Formula & Case & Functional & Remark & ²⁹Si A-tensor principal component of least magnitude [MHz] & ²⁹Si A-tensor principal component of second-largest magnitude [MHz] & Silicon-29 hyperfine interaction along the principal axis of strongest coupling [MHz] \\
\hline
c-elemental silicon & B(Si)-C(i) associate, charge 0, spin 1/2, about C2v symmetry, nucleus: Si with 4 Si at 2.34 to 2.36 Å, 6.57 Å from the atom with the most spin, mean of 4 alike & HSE06 hybrid DFT & rough, as it's sensitive to the k-mesh; the isotropic part lacks core polarization & -4.88 & -5.18 & -6.28 \\